First-principles data

| formula | symmetry | system | lab value | method | remark | calculated energy gap [eV] |
|---|---|---|---|---|---|---|
| SnSiC2 | P6_3mc, #186 | under uniaxial strain of -1.5% in the [0001] direction, other dimensions fixed | - | WC | - | 1.20 |
| TaInS2 | P6_3/mmc, #194 | - | - | DFT-HSE06 | - | 0.00 |
| zinc-blende SiGe | F-43m | - | Si0.5Ge0.5 (alloy, amorphous): optical gap 1.43 eV (film, hydrogenated a-Si,Ge:H, about 50 at.% Ge, magnetron sputtered, Tauc plot) | HSE03 | - | 0.97 |
| Mo3RuPd2Si3 | P3m1 | - | - | DFT-PBE | - | 0.00 |
| willemite-II silicon nitride | I-43d, #220 | - | Si3N4 (amorphous): band gap 5.0 eV (298 K) | DFT (LDA) | - | 3.93 |
| copper aluminum ditelluride (CuAlTe2) | P3m1, #156 | (0001) plane strained biaxially by -2% | unstrained CuAlTe2 (chalcopyrite, I-42d): band gap 2.06 eV (300 K) | PBE0 | - | 0.86 |
| In2SeS | P-6m2, #187 | ordered P-6m2 structure with 0% unlike-atom pairs | - | HSE06@PBE | - | 1.12 |
| strontium chloride (SrCl2) | P4_2/mnm, #136 | - | SrCl2 (Fm-3m): band gap 7.5 eV | GW (G₀W₀@LDA) | - | 7.90 |
| ZnCdBi4O12 | Pm, #6 | (100) plane strained biaxially by +1.6% | - | DFT-r2SCAN | doubtful: the gap is so narrow that the bands may be crossed or inverted | 0.08 |
| Ba2TiSnO6 | P4/mmm, #123 | - | - | DFT-HSE06 | - | 3.24 |
| CaPbTi2O6 | I4mm, #107 | - | - | PBE0 | - | 4.13 |
| MgS | F-43m | - | - | DFT-HSE06 | - | 4.44 |
| silica (SiO2) | C2, #5 | - | SiO2 (quartz, P3121): band gap 9.0 eV (approximate) | DFT-PBEsol | - | 5.69 |
| NbMnPb2Si2 | C2/m, #12 | - | - | DFT-PBE | - | 0.00 |
| ScAsSe2Te | R3m, #160 | with the lattice vectors of ScSbSe2Te | - | r2SCAN+rVV10 | - | 0.44 |
| PZT 50/50 (Pb2ZrTiO6) | P4mm, #99 | - | - | DFT-PBEsol | - | 2.34 |